Simulation summary

Within DFT-PBEsol, ruthenium silicide (Ru<sub>2</sub>Si) (Pnma) is found to have a density of states within about 0.4 eV of the Fermi level of 0.770 states/eV per atom. Na on the Ti site (Na<sub>Ti</sub>) in titanium zirconium nitride (Ti<sub>2</sub>ZrN<sub>3</sub>) (I4/mmm) (1 out of 10) was studied in DFT-PBEsol, where its density of states within about 0.4 eV of the Fermi level equals 0.349 states/eV per atom. Within DFT-PBE, vanadium molybdenum nitride (VMoN<sub>2</sub>) (P-3m1) is found to have a density of states within about 0.4 eV of the Fermi level of 0.475 states/eV per atom. Within DFT-PBEsol, Fe on the Mo site (Fe<sub>Mo</sub>) in intermetallic TaWMo<sub>2</sub> (Fm-3m) (1 out of 16) is found to have a density of states within about 0.4 eV of the Fermi level of 0.528 states/eV per atom. intermetallic YNb<sub>5</sub>VSn<sub>6</sub> (Cmm2) was studied in SCAN, where its density of states within about 0.4 eV of the Fermi level equals 0.413 states/eV per atom. In on the Si site (In<sub>Si</sub>) (site 4 of 4) in C<sub>5</sub>Si<sub>4</sub>Ta (P3m1) (1 out of 28) was studied in DFT-r2SCAN, where its density of states within about 0.4 eV of the Fermi level equals 0.176 states/eV per atom. Within DFT (LDA), Co on the Ni site (Co<sub>Ni</sub>) (next to 3 Au, 1 Cu, 6 Ni and 4 Sn) in intermetallic Ni<sub>4</sub>AuCuSn<sub>2</sub> (R-3m) (dopant: Co, 6.25%) is found to have a density of states within about 0.4 eV of the Fermi level of 0.606 states/eV per atom. Within DFT-PBEsol, zirconium niobium carbide (Zr<sub>2</sub>NbC<sub>3</sub>) (Immm) is found to have a density of states within about 0.4 eV of the Fermi level of 0.270 states/eV per atom. Within DFT-PBEsol, magnesium zinc nickel oxide (MgZnNi<sub>4</sub>O<sub>8</sub>) (I-4) is found to have a density of states within about 0.4 eV of the Fermi level of 0.451 states/eV per atom, a spin polarisation near the Fermi level of 78.95 % and a largest spin moment on one atom of 0.732 μB. Within DFT-PBEsol, a neutral Hf-on-vanadium antisite (Hf<sub>V</sub>) in hafnium vanadium oxide (HfVO<sub>4</sub>) (Cmmm) (24-atom host supercell) is found to have a density of states within about 0.4 eV of the Fermi level of 0.355 states/eV per atom, a spin polarisation near the Fermi level of 98.19 %, a net spin moment of the cell of 3 μB and a largest spin moment on one atom of 1.243 μB. Hf substituting for Zr in ZrTiSi2 (Pmc21) (25% Hf) was studied in DFT-PBEsol, where its density of states within about 0.4 eV of the Fermi level equals 0.367 states/eV per atom. intermetallic CoAgCu<sub>2</sub> (Pmm2) was studied in DFT-PBEsol, where its density of states within about 0.4 eV of the Fermi level equals 0.848 states/eV per atom, its spin polarisation near the Fermi level equals -61.67 % and its largest spin moment on one atom equals 1.580 μB. A neutral native Sn interstitial (Sn<sub>i</sub>) in Ge<sub>3</sub>Sn (P3m1) (32-atom host supercell) was studied in RPBE, where its density of states within about 0.4 eV of the Fermi level equals 0.186 states/eV per atom. S on the N site (S<sub>N</sub>) (next to 2 Hf and 4 Ti) in C<sub>2</sub>Hf<sub>3</sub>N<sub>2</sub>Ti (P4mm) (1 out of 8) was studied in DFT-PBE, where its density of states within about 0.4 eV of the Fermi level equals 0.216 states/eV per atom. Cr3Si-type Nb<sub>3</sub>Os was studied in DFT-PBE, where its density of states within about 0.4 eV of the Fermi level equals 0.682 states/eV per atom. niobium tungsten selenide (NbWSe<sub>4</sub>) (Pmmn) was studied in DFT (LDA) (remark: doubtful), where its density of states within about 0.4 eV of the Fermi level equals 0.465 states/eV per atom.